| compound | system | functional | remark | energy of the transition state with respect to the separated reactants [eV] | ΔETS, inhibited minus uninhibited surface, each at its best site [eV] |
|---|---|---|---|---|---|
| amorphous HfO2 with 6.7 OH/nm² | reaction O-H* + Hf(NMe2)4 → O-Hf(NMe2)3* + HNMe2 (Hf(NMe2)4 = tetrakis(dimethylamido)hafnium) at a full inhibitor layer of 1,2-ethanedithiol (bound by ethanedithiol + OH* → C2H5S2* + H2O; 3.3 per nm²), less one molecule per cell,, 1.19 nm² supercell | ωB97M-V//r2SCAN+rVV10 | not checked against measurements; from a constrained structure, not a true saddle; one patch of a glass that a learned potential made | -1.80 | 0.33 |